DFT results

We ran hybrid DFT (HSE06) on a disordered solid solution of Cu0.35Ag0.65GaTe2 [I-42d, no. 122] and found that its calculated energy gap is 1.25 eV.

When rhombohedral hafnium telluride Hf2Te3 [R-3, no. 148] is calculated with r2SCAN+rVV10, the calculated energy gap is 0.00 eV.

We ran hybrid DFT (HSE06) on a random alloy of SrHf0.75Ru0.25O3 [I4/mcm] (remark: The cell didn't keep the structure that is given, since the atoms of one kind of site moved 0.27 Å together, so its values are those of a distorted form) and found that its calculated energy gap is 1.34 eV.

When a disordered solid solution of V0.875Ti0.125O2 [Pmma, no. 51] is calculated with hybrid DFT (HSE06) (remark: The cell didn't keep the structure that is given, since the atoms of one kind of site moved 0.17 Å together, so its values are those of a distorted form), the calculated energy gap is 1.98 eV.

We ran hybrid DFT (HSE06) on a disordered solid solution of Cd0.375Zn0.625GeP2 [I-42d, no. 122] and found that its calculated energy gap is 1.93 eV.

We ran r2SCAN+rVV10 on LaAsOSe2 [P4/nmm] and found that its calculated energy gap is 0.35 eV.

We ran r2SCAN+rVV10 on triclinic K2CdSb(SH)S3 [P-1, no. 2] and found that its calculated energy gap is 3.06 eV.

When a disordered solid solution of Mo0.85Pt0.15S2 [R3m, no. 160] is calculated with hybrid DFT (HSE06), the calculated energy gap is 0.68 eV.

We ran hybrid DFT (HSE06) on a disordered solid solution of LaV0.75Cr0.25O3 [Pnma, no. 62] and found that its calculated energy gap is 2.70 eV.

When rock salt titanium monocarbide is calculated with DFT (r2SCAN), the calculated energy gap is 0.00 eV.

We ran hybrid DFT (HSE06) on a disordered solid solution of CuGa(S0.375Se0.625)2 [I-42d, no. 122] and found that its calculated energy gap is 1.61 eV.

We ran hybrid DFT (HSE06) on a disordered solid solution of MgSi0.125Ge0.875P2 [I-42d, no. 122] and found that its calculated energy gap is 2.09 eV.

When a random alloy of Sr0.75Ca0.25V3O7 [Pnma] is calculated with hybrid DFT (HSE06), the calculated energy gap is 3.76 eV.

When a random alloy of PbTe0.886S0.114 [Fm-3m] is calculated with hybrid DFT (HSE06), the calculated energy gap is 1.09 eV.

When Al8SbAs7 [F-43m] is calculated with DFT (r2SCAN), the calculated energy gap is 1.38 eV.

We ran r2SCAN+rVV10 on tetragonal Ba-Ca-Pt compound BaCa3Pt [I4mm, no. 107] and found that its calculated energy gap is 0.00 eV.

When a disordered solid solution of (Bi0.9Sb0.1)2Te3 [R-3m, no. 166] is calculated with hybrid DFT (HSE06), the calculated energy gap is 0.78 eV.

When a random alloy of Bi1.267Sb0.733Te3 [R-3m] is calculated with hybrid DFT (HSE06), the calculated energy gap is 0.67 eV.

We ran hybrid DFT (HSE06) on a disordered solid solution of InTa0.5Nb0.5O4 [P2/c, no. 13] and found that its calculated energy gap is 4.96 eV.

We ran hybrid DFT (HSE06) on a disordered solid solution of PbSeS (51.1% S) [Fm-3m, no. 225] and found that its calculated energy gap is 0.77 eV.

We ran r2SCAN+rVV10 on triclinic Pd(AsF6)2 [P-1, no. 2] and found that its calculated energy gap is 2.47 eV.

We ran r2SCAN+rVV10 on monoclinic GaAsS4 [P21/c, no. 14] and found that its calculated energy gap is 1.98 eV.

When a random alloy of Ga1.75Al0.25Se3 [Cc] is calculated with hybrid DFT (HSE06), the calculated energy gap is 2.19 eV.

We ran DFT (r2SCAN) on orthorhombic strontium bismuth oxide Sr2Bi2O7 [Imma, no. 74] and found that its calculated energy gap is 0.79 eV.